formula & symmetry & system & functional & remark & result & expt. \\
\hline
B2 cobalt monoaluminide & Pm-3m & +2% uniaxial strain along [001], other dimensions held & DFT (r2SCAN) & - & ρ_0λ along c 16.95 10⁻¹⁶ Ω m²; E_strain 4.654 meV atom⁻¹; longitudinal stress in uniaxial tension (+) or compression (−) 6.110 GPa & - \\
hexagonal close-packed rhenium & - & - & DFT-PBEsol & - & ρ_0λ along c 4.475 10⁻¹⁶ Ω m² & - \\
LaRhSi3 & I4mm & - & DFT (r2SCAN) & - & ρ_0λ along c 18.42 10⁻¹⁶ Ω m² & - \\
beryllium & P63/mmc & -2.4% uniaxial strain along [0001] & DFT (LDA) & - & ρ_0λ along c 22.10 10⁻¹⁶ Ω m² & - \\
AuCu3-type In3Y & - & -4.5% biaxial strain in the (001) plane & DFT-PBEsol & - & ρ_0λ along c 13.33 10⁻¹⁶ Ω m²; E_strain 41.60 meV atom⁻¹; half-trace of the in-plane stress tensor (compression negative) -6.233 GPa & - \\
rocksalt scandium monoarsenide & - & +2% biaxial strain in the (001) plane, other dimensions held & DFT (r2SCAN) & - & ρ_0λ along c 56.95 10⁻¹⁶ Ω m²; E_strain 11.49 meV atom⁻¹; half-trace of the in-plane stress tensor (compression negative) 4.232 GPa & - \\
Ti2PtAl & P3m1 & on the lattice of Ti2CuAl & DFT (r2SCAN) & - & ρ_0λ along c 59.94 10⁻¹⁶ Ω m² & - \\
D022 TaAl3 & I4/mmm & - & DFT (r2SCAN) & - & ρ_0λ along c 46.28 10⁻¹⁶ Ω m² & - \\
γ-titanium monoaluminide & - & 1 + 1 superlattice & DFT (LDA) & - & ρ_0λ along c 10.13 10⁻¹⁶ Ω m² & - \\
hcp Hf & P63/mmc & - & DFT (r2SCAN) & - & ρ_0λ along c 12.21 10⁻¹⁶ Ω m² & - \\
IrLaSi3 & I4mm & - & DFT (r2SCAN) & - & ρ_0λ along c 18.18 10⁻¹⁶ Ω m² & - \\
Li3Zn2 & R-3m & - & DFT-PBEsol & - & ρ_0λ along c 15.34 10⁻¹⁶ Ω m² & - \\
tantalum monoarsenide & P-62m & - & DFT (r2SCAN) & - & ρ_0λ along c 36.09 10⁻¹⁶ Ω m² & - \\
cubic titanium(IV) carbide & - & -1.5% uniaxial strain along [111] & DFT (r2SCAN) & - & ρ_0λ along c 20.68 10⁻¹⁶ Ω m²; E_strain 3.128 meV atom⁻¹; longitudinal stress in uniaxial tension (+) or compression (−) -6.657 GPa & - \\
C3Ti2Zr & P-3m1 & - & DFT-PBEsol & - & ρ_0λ along c 21.98 10⁻¹⁶ Ω m² & - \\
epsilon-hafnium(II) hydride & - & - & DFT (r2SCAN) & - & ρ_0λ along c 18.40 10⁻¹⁶ Ω m² & - \\
TiCu & P4/mmm & on the lattice of TiGa & DFT (r2SCAN) & doubtful & ρ_0λ along c 8.594 10⁻¹⁶ Ω m²; Voigt-Reuss-Hill Poisson ratio ν_VRH 0.290; aggregate compressional wave velocity V_P 4.947 km s⁻¹; transverse wave speed c_T in a polycrystalline solid 2.690 km s⁻¹; Debye temperature (elastic) 358.9 K & unstrained Cu0.5Ti0.5 (alloy, amorphous): Debye temperature = 326 K (calorimetric, melt-spun ribbon, from low-temperature T^3 term, pulse calorimetry); unstrained TiCu (amorphous): Poisson's ratio = 0.36 (293 K) \\
SnTiY & P4/nmm & - & DFT (r2SCAN) & - & ρ_0λ along c 37.46 10⁻¹⁶ Ω m²; Voigt-Reuss-Hill Poisson ratio ν_VRH 0.275 & - \\
hcp Mg & P63/mmc & - & DFT (LDA) & - & ρ_0λ along c 8.651 10⁻¹⁶ Ω m² & - \\
MgCNi3 & Pm-3m & -1% biaxial strain in the (001) plane & DFT-PBEsol & - & ρ_0λ along c 10.88 10⁻¹⁶ Ω m²; E_strain 2.645 meV atom⁻¹; half-trace of the in-plane stress tensor (compression negative) -4.114 GPa & - \\
ZrTiN & P4/nmm & - & DFT-PBEsol & - & ρ_0λ along c 9.351 10⁻¹⁶ Ω m² & - \\
CaIn2 & P63/mmc & - & DFT-PBEsol & - & ρ_0λ along c 93.57 10⁻¹⁶ Ω m² & - \\
AgAu2Sn & P-6m2 & - & DFT-PBEsol & - & ρ_0λ along c 9.669 10⁻¹⁶ Ω m² & - \\
C2MoZr & P-6m2 & - & DFT (r2SCAN) & - & ρ_0λ along c 18.69 10⁻¹⁶ Ω m² & - \\
Ni2Ga3 & P-3m1 & +2% biaxial strain in the (0001) plane, other dimensions held & DFT (r2SCAN) & - & ρ_0λ along c 19.28 10⁻¹⁶ Ω m²; half-trace of the in-plane stress tensor (compression negative) 5.922 GPa & - \\
CN2Ti3 & I4/mmm & on the lattice of Zr3CN2 & DFT-PBEsol & - & ρ_0λ along c 24.96 10⁻¹⁶ Ω m² & - \\
rocksalt hafnium(IV) carbide & Fm-3m & -1.5% uniaxial strain along [001] & DFT-PBEsol & - & ρ_0λ along c 28.70 10⁻¹⁶ Ω m²; E_strain 4.484 meV atom⁻¹; longitudinal stress in uniaxial tension (+) or compression (−) -8.105 GPa & - \\
FLi2 & P-3m1 & - & DFT (r2SCAN) & - & ρ_0λ along c 292.6 10⁻¹⁶ Ω m² & - \\
Ga3Ta & I4/mmm & - & DFT-PBEsol & - & ρ_0λ along c 31.63 10⁻¹⁶ Ω m² & - \\
BC2Sc2 & I4/mmm & - & DFT-PBEsol & - & ρ_0λ along c 10.18 10⁻¹⁶ Ω m² & - \\
Pt2Ga3 & P-3m1 & +0.75% biaxial strain in the (0001) plane & DFT (r2SCAN) & - & ρ_0λ along c 22.48 10⁻¹⁶ Ω m²; E_strain 0.909 meV atom⁻¹; half-trace of the in-plane stress tensor (compression negative) 1.196 GPa & - \\
GeMoW & I-4m2 & - & DFT-PBEsol & - & ρ_0λ along c 9.163 10⁻¹⁶ Ω m² & - \\